First-principles data

At the r2SCAN meta-GGA level, Sc5In2 in R-3m shows a computed energy band gap of 0.00 eV.